First-principles data

| compound | space group | system | method | CBM depth below vacuum [eV] |
|---|---|---|---|---|
| Cu3PO4 | P-3m1 | (10-12) surface, ending in 2 Cu (out of Cu2O2) over O, 2 O (out of Cu2O2) and Cu, from the bulk band edges | r2SCAN | 4.5 |